Computed values

Formula & Space group & Method & Result & measured \\
\hline
orthorhombic SrGe$_2$ & - & HSE06 & computed E$_g$ (direct) 1.04 eV & - \\
antifluorite Li$_2$O & - & HSE06 & computed E$_g$ (direct) 7.19 eV; mass density 2.08 g/cm3; energy above the lowest-energy combination of other phases -710 meV per atom & density = 2.013 g/cm³ (given as specific gravity) \\
Ti$_3$SnO$_8$ & Cmmm & PBE0 & computed E$_g$ (direct) 4.18 eV; computed E$_g$ (with SOC) 4.18 eV; mass density 5.04 g/cm3; energy above the lowest-energy combination of other phases 47 meV per atom & - \\
ZrSnO$_3$ & R$\bar{3}$ & HSE06+D3 & computed E$_g$ (direct) 3.70 eV; mass density 5.16 g/cm3; energy above the lowest-energy combination of other phases 187 meV per atom & - \\
Ag$_2$In$_2$SeS$_3$ & C2 & HSE06 & computed E$_g$ (direct) 1.33 eV & - \\
Ba2Ta2O7 & Cmcm & HSE06 & computed E$_g$ (direct) 4.42 eV; computed E$_g$ (with SOC) 4.35 eV & - \\
Zn$_2$CoTa$_2$O$_8$ & C2/c & HSE06 & computed E$_g$ (direct) 4.42 eV; computed E$_g$ (with SOC) 4.28 eV; mass density 7.69 g/cm3; energy above the lowest-energy combination of other phases 17 meV per atom & - \\
ScInTe$_3$ & R3m & optB86b-vdW & computed E$_g$ (direct) 0.70 eV & - \\